DFT results

r2SCAN meta-GGA run on Ba2Ag2In3 in C2/m, #12 finished: ε_1 at 633 nm = -5.4, imaginary part of the relative permittivity at 633 nm = 15
r2SCAN meta-GGA run on Au3Bi in P63/mmc, #194 finished: ε_1 at 633 nm = -12, imaginary part of the relative permittivity at 633 nm = 24
r2SCAN meta-GGA run on MgZr2Au2 in P4/mbm, #127 finished: ε_1 at 633 nm = -3.4, imaginary part of the relative permittivity at 633 nm = 20
r2SCAN meta-GGA run on Y3PdPt2Sn3 in P-62m finished: ε_1 at 633 nm = 3.3, imaginary part of the relative permittivity at 633 nm = 25
r2SCAN meta-GGA run on La2IrCu in P4/mmm finished: ε_1 at 633 nm = 7.7, imaginary part of the relative permittivity at 633 nm = 20
r2SCAN meta-GGA run on Sr2ScTeO6 in R-3 finished: ε_1 at 633 nm = 3.4, imaginary part of the relative permittivity at 633 nm = 0.07
r2SCAN meta-GGA run on BaIr2Ga2 in Fddd, #70 finished: ε_1 at 633 nm = 5.1, imaginary part of the relative permittivity at 633 nm = 17
r2SCAN meta-GGA run on YbYAgS3 in C2/m, #12 finished: ε_1 at 633 nm = 6.8, imaginary part of the relative permittivity at 633 nm = 1.4
r2SCAN meta-GGA run on GdCoC2 in Amm2, #38 finished: ε_1 at 633 nm = 7.0, imaginary part of the relative permittivity at 633 nm = 13
r2SCAN meta-GGA run on Ca5In2Sn in I4/mcm, #140 finished: ε_1 at 633 nm = -1.9, imaginary part of the relative permittivity at 633 nm = 16
r2SCAN meta-GGA run on Rh2AgB in R-3m, #166 finished: ε_1 at 633 nm = -5.7, imaginary part of the relative permittivity at 633 nm = 14
r2SCAN meta-GGA run on ordered Ta0.9375Nb0.0625 in Cmmm, #65 finished: ε_1 at 633 nm = -4.5, imaginary part of the relative permittivity at 633 nm = 6.5
r2SCAN meta-GGA run on Y3Mg7Ir4 in C2/m, #12 finished: ε_1 at 633 nm = -4.7, imaginary part of the relative permittivity at 633 nm = 21
r2SCAN meta-GGA run on SrAg3Sn in Cm, #8 finished: ε_1 at 633 nm = -4.3, imaginary part of the relative permittivity at 633 nm = 26
r2SCAN meta-GGA run on AuCdSb in F-43m, #216 finished: ε_1 at 633 nm = 10, imaginary part of the relative permittivity at 633 nm = 19
r2SCAN+rVV10 run on SnIrTe4 in C2/m, #12 finished: ε_1 at 633 nm = 6.4, imaginary part of the relative permittivity at 633 nm = 23
r2SCAN+rVV10 run on BaLa2Te3 in Immm finished: ε_1 at 633 nm = 1.0, imaginary part of the relative permittivity at 633 nm = 2.5
r2SCAN meta-GGA run on CaMgPd5P2 in P4/mmm, #123 finished: ε_1 at 633 nm = -12, imaginary part of the relative permittivity at 633 nm = 25
r2SCAN meta-GGA run on Sc3Au2Zn2 in Cmmm, #65 finished: ε_1 at 633 nm = -5.3, imaginary part of the relative permittivity at 633 nm = 8.0
r2SCAN meta-GGA run on Y4BSeS2 in I-4m2, #119 finished: ε_1 at 633 nm = 2.2, imaginary part of the relative permittivity at 633 nm = 6.5
r2SCAN meta-GGA run on Mo6Cr7 in R-3m finished: ε_1 at 633 nm = 0.97, imaginary part of the relative permittivity at 633 nm = 36
r2SCAN meta-GGA run on La2AuGa in P4/mmm finished: ε_1 at 633 nm = -7.8, imaginary part of the relative permittivity at 633 nm = 19
r2SCAN meta-GGA run on BaMgZn2Al in I4mm, #107 finished: ε_1 at 633 nm = -14, imaginary part of the relative permittivity at 633 nm = 18
r2SCAN meta-GGA run on Heusler ErCu2In finished: ε_1 at 633 nm = 0.98, imaginary part of the relative permittivity at 633 nm = 16
r2SCAN meta-GGA run on Ca2Ir3AlSi4 in P-4m2, #115 finished: ε_1 at 633 nm = -9.7, imaginary part of the relative permittivity at 633 nm = 13
r2SCAN+rVV10 run on Sr2ZnBi5 in I4mm finished: ε_1 at 633 nm = -16, imaginary part of the relative permittivity at 633 nm = 14
r2SCAN meta-GGA run on Y3Mg3IrPtCu in P-6, #174 finished: ε_1 at 633 nm = -6.6, imaginary part of the relative permittivity at 633 nm = 20
r2SCAN meta-GGA run on LaRu2GeN in Cmcm, #63 finished: ε_1 at 633 nm = 2.3, imaginary part of the relative permittivity at 633 nm = 22
r2SCAN+rVV10 run on La5SbS4 in Immm, #71 finished: ε_1 at 633 nm = 0.88, imaginary part of the relative permittivity at 633 nm = 3.0
r2SCAN meta-GGA run on IrCuGa4 in I41/amd, #141 finished: ε_1 at 633 nm = -13, imaginary part of the relative permittivity at 633 nm = 9.4
r2SCAN meta-GGA run on Sr2MgRh3As4 in P-4m2, #115 finished: ε_1 at 633 nm = -5.3, imaginary part of the relative permittivity at 633 nm = 7.8
r2SCAN+rVV10 run on Sr2Ge2Bi in P4/mbm, #127 finished: ε_1 at 633 nm = -1.2, imaginary part of the relative permittivity at 633 nm = 21